Computed values

PtZn2Ge in P63/mmc by r2SCAN → enthalpy of formation -0.3 eV atom⁻¹
AgSc4AlSe8 in P-42m, -1.2% uniaxial strain along [100] by HSE06 → calculated energy band gap 2.6 eV
dicobalt nitride in Pbcn, #60 by HSE06 → electronic DOS in a window of about ±0.4 eV centered on the Fermi energy 0.464 states/eV per atom
LiNCO in Cmcm by DD-PBE0 → calculated energy band gap 8.7 eV
InCuAuNi in P42/mmc, #131 by r2SCAN-L (remark: doubtful: it includes the strain energy of another functional's geometry) → ΔE vs. F-43m order -4.169 meV atom⁻¹
CS2 in Pnma by LDA → average volume per atom 22 Å^3/atom
Li2MgI4 in Cmmm by GW (G0W0@r2SCAN) → calculated energy band gap 5.4 eV
SrCa7Ni4 in P1, +1.5% biaxial strain in the (100) plane by PBEsol → electronic DOS in a window of about ±0.4 eV centered on the Fermi energy 0.825 states/eV per atom, E(ε) − E(0) 1.808 meV atom⁻¹, average of the two in-plane principal stresses (tension taken as positive) 0.659 GPa